Simulation summary

conversion of adsorbed CH₂NC(CH₃)NC and adsorbed oxygen into adsorbed CHNC(CH₃)NC and adsorbed OH on Ru(101̄5) by RPBE//rev-vdW-DF2 (remark: not checked against measurements) => reaction energy relative to isolated adsorbed species, without coadsorbate interactions 0.36 eV
the reaction cyclo[C(CHCH3)CHCHCHCH]* + O* → cyclo[C(CHCH2)CHCHCHCH]* + OH* on Co(0001) by RPBE//rev-vdW-DF2 (remark: not checked against measurements) => reaction energy relative to isolated adsorbed species, without coadsorbate interactions 0.21 eV
the reaction Ir(MeCp)* + O* → Ir* + cyclo[C(CH3)(O)CHCHCHCH]* on Ir(211) by RPBE//rev-vdW-DF2 (remark: this method puts whole depositions too far uphill) => reaction energy relative to isolated adsorbed species, without coadsorbate interactions 1.07 eV
reaction Si3H8* → SiH3SiHSiH3* + H* on Si-terminated CoSi2(111) precovered with 6.3 CH2CHCH2 per nm², lateral cell area: 1.12 nm² by r2SCAN+rVV10//rev-vdW-DF2 (remark: not checked against measurements; the surface itself rearranges; an adsorbed state may be short-lived; the search may have missed a lower arrangement of the layer) => reaction energy relative to isolated adsorbed species, without coadsorbate interactions 1.02 eV
Mo (110), bare, reaction EtI → C2H5* + I* (EtI = iodoethane), slab cell with a surface area of 1.12 nm² by r2SCAN+rVV10 (remark: not checked against measurements) => E(adsorbed products) − E(separated reactants) -3.74 eV
the reaction HN(CH3)2* → N(CH3)2* + H* on Si-terminated NiSi2(111) by r2SCAN+rVV10//rev-vdW-DF2 (remark: not checked against measurements) => reaction energy relative to isolated adsorbed species, without coadsorbate interactions -0.18 eV
vitreous SrTiO₃, reaction Ti-O + H2O → Ti-OH + H-O of one molecule with one Ti-O bond, minimum over the sampled bonds of this type by PBE0-D3(BJ) on r2SCAN+rVV10 geometries (remark: the same calculation in r2SCAN+rVV10 missed its lab check on reaction energies; a learned potential made the glass; the search is unsure in glasses with a metal; the attacked bond doesn't fully break) => net reaction energy E_rxn (reference: molecule in vacuum and empty glass matrix, negative values favorable) -1.38 eV
SiBr₂CH₃* → SiBrCH₃* + Br* on the Si-terminated C54-TiSi₂(111) surface by RPBE//rev-vdW-DF2 (remark: not checked against measurements) => reaction energy relative to isolated adsorbed species, without coadsorbate interactions -0.12 eV
reaction Rh(acac)2* → Rh(CH3C(O)CHC(CH2)O)(acac)* + H* on Si-terminated MnP-type RhSi(011) (axes b < a < c), acac: acetylacetonate by optB88-vdW//rev-vdW-DF2 (remark: this method puts whole depositions too far uphill) => reaction energy relative to isolated adsorbed species, without coadsorbate interactions 0.28 eV
HCl(ads) + O(ads) → OH(ads) + Cl(ads) on Al/Rh-terminated RhAl(110) by RPBE//rev-vdW-DF2 (remark: not checked against measurements) => reaction energy relative to isolated adsorbed species, without coadsorbate interactions -0.86 eV
Si(100)-(2×1) surface with every surface dimer terminated by one H per atom, etch step (*O)(*Si)(*SiH)SiH + H(g) → (*O)(*Si)SiH2 + *SiH• (H• breaking the Si-Si dimer bond; O inserted in one of its back bonds), A = 1.18 nm² per surface cell by ωB97M-V//r2SCAN+rVV10 (remark: not checked against measurements) => reaction energy referenced to the separated reactants -1.38 eV
the reaction SiN(CH3)2* → N(CH3)2* + Si* on Si-terminated hexagonal MoSi2(10-11) by RPBE//rev-vdW-DF2 (remark: not checked against measurements) => reaction energy relative to isolated adsorbed species, without coadsorbate interactions 0.21 eV
the reaction Rh(cyclo[C(CHCH3)CHCHCHCH])* → Rh* + cyclo[C(CHCH3)CHCHCHCH]* on Rh(211) by RPBE//rev-vdW-DF2 (remark: this method puts whole depositions too far uphill) => reaction energy relative to isolated adsorbed species, without coadsorbate interactions 0.23 eV
reaction Ta(N(CH3)2)* + H* → Ta* + HN(CH3)2* on Si-terminated TaSi2(10-12) by rev-vdW-DF2 (remark: this method puts whole depositions too far uphill) => reaction energy relative to isolated adsorbed species, without coadsorbate interactions 1.10 eV
(100)-(2×1) Si₀.₅Ge₀.₅ with one F on each dimer atom, etch step (*Si)2GeF2 → the surface without it + GeF2(g) (GeF2 leaving; once the site has reacted with 1 F2), bonded neighbors of one Ge in the initial state: F (1.72 Å), F (1.77 Å), Si (2.39 Å), Si (2.40 Å), lateral cell area 1.22 nm² by r2SCAN+rVV10 (remark: this method missed its lab check on desorption; one random arrangement of the alloy) => reaction energy to the separated products 2.54 eV, E_des of the gaseous product 0.89 eV
reaction CO* → C* + O* on Ru/Si-terminated CsCl-type RuSi(110) by RPBE//rev-vdW-DF2 (remark: not checked against measurements) => reaction energy relative to isolated adsorbed species, without coadsorbate interactions 1.68 eV